First-principles data

N atom in an interstitial site at the Σ11 (113) symmetric tilt grain boundary with tilt axis [1-10] in fluorite NiSi2, most energetically favourable site, 1 impurity atom per 0.72 nm²
functional: r²SCAN
distance from the N solute to the nearest Si atom: 1.77 Å
distance from the N solute to the nearest Ni atom: 2.16 Å
Q_Bader(N solute): -2.25 e
N solute Voronoi volume: 11.2 Å3

N at the Rh(111)/β-Si3N4(0001) coincidence interface, ground-state solute site, one solute per 1.56 nm² of interface, lattice-matched at 25:3 surface cells with a 30° twist, Si3N4 strained by 2% and 2%
functional: r²SCAN
remark: an idealized interface, with no sites tried inside the Si3N4
distance from the N solute to the nearest Si atom: 1.72 Å
distance from the N solute to the nearest Rh atom: 1.88 Å
Q_Bader(N solute): -1.32 e
atomic magnetic moment of the N solute, Hirshfeld partitioning: 0.00 μ_B
N solute Voronoi volume: 10.0 Å3

interstitial N at the coincidence interface of tetragonal MoSi2(110) with N-terminated TiN(111), most stable site, one solute atom per 0.71 nm², matched at 4:9 surface cells, rotated by 0.1°, TiN strained by 0.9% and 0.6%
functional: r²SCAN
remark: an idealized interface, with no sites tried inside the TiN
distance from the N solute to the nearest Si atom: 1.73 Å
Q_Bader(N solute): -2.06 e
N solute Voronoi volume: 12.3 Å3

N interstitial segregant at the (112)[1-10] symmetrical tilt grain boundary in C11b-type WSi2, most energetically favourable site, 1 impurity atom per 0.82 nm²
functional: r²SCAN
distance from the N solute to the nearest Si atom: 1.76 Å
distance from the N solute to the nearest W atom: 2.06 Å
Q_Bader(N solute): -2.16 e
N solute Voronoi volume: 9.9 Å3